Calculated properties

We ran r2SCAN+U+rVV10 on In2GaTiBr6 [P-1] and found that its effective DOS Nv (T = 300 K) is 4.5e+19 per cm³, its splitting between the top valence band and the next same-spin band is 0.45 eV and its energy distance to the opposite-spin VBM is 0.51 eV.
When FeSn₃Se [Pm3̄m, no. 221] is calculated with r²SCAN, the electron density-of-states effective mass is 0.92 m_0, the electron effective density of states (Nc) at 300 K is 2.2e+19 per cm³, the spacing of the two lowest CBs is 0.42 eV, the effective mass (holes) is 0.69 m_0, the effective hole mass for density of states calculations is 1.4 m_0 and the effective DOS Nv (T = 300 K) is 4.1e+19 per cm³.
When MnRhZnGa [F4̄3m, no. 216] is calculated with r²SCAN, the Mn 3d PDOS per atom integrated over occupied states is 5.7, the centroid of the occupied Mn 3d PDOS (EF = 0) is -3.30 eV, the Rh 4d PDOS per atom integrated over occupied states is 8.6, the centroid of the occupied Rh 4d PDOS (EF = 0) is -2.78 eV, the Zn 3d PDOS per atom integrated over occupied states is 9.9 and the centroid of the occupied Zn 3d PDOS (EF = 0) is -7.71 eV.
When Sc₂ZnGe₂ [P4/mbm, no. 127] is calculated with r²SCAN, the C11 is 140 GPa, the C12 is 69.1 GPa, the C13 is 68.4 GPa, the C33 is 164 GPa, the C44 is 85.4 GPa and the C66 is 72.6 GPa.
When ThIn [Pbcm, no. 57] is calculated with r²SCAN, the Th 6d PDOS at EF (states/eV/Th atom) is 0.90, the Th 5f PDOS at EF (states/eV/Th atom) is 0.25, the In 5s PDOS at EF (states/eV/In atom) is 0.019 and the In 5p PDOS at EF (states/eV/In atom) is 0.38.
When Ca₂NiCoN₂ [Pmmm, no. 47] is calculated with r²SCAN, the effective mass of holes in the b direction is 1.1 m_0, the mh* (∥ c) is 2.7 m_0 and the hole effective mass along the a axis is 17 m_0.
When BiInCl4 [C2/c] is calculated with r2SCAN+rVV10, the average electron effective mass is 1.00 m_0.
We ran r²SCAN on Y₂NS [R3̄m, no. 166] and found that its solar absorptance at zero transmittance is 52 %, its visible light transmission (VLT) through a 10 nm film is 78 %, its spectral width of the hyperbolic regime is 0.23 eV and its absorptive part ε2 of the interband dielectric function averaged from 800 to 2500 nm is 8.6.
We ran r²SCAN on ScHfZr₁₄ [Amm2, no. 38] and found that its volume per atom is 23.3 Å³/atom.
When C₂H₃N₅O₂ [P2₁2₁2₁, no. 19] is calculated with r2SCAN+rVV10, the N 2p PDOS per atom integrated over occupied states is 2.9 and the normalized first moment of the occupied N 2p projected density of states about the VBM is -5.13 eV.
We ran r²SCAN on AuZnSb₂ [Cm, no. 8] and found that its ρλ product along the least favorable axis is 26.5 ×10⁻¹⁶ Ω m².
When UIrSi [Pnma] is calculated with r²SCAN, the K0 is 161 GPa.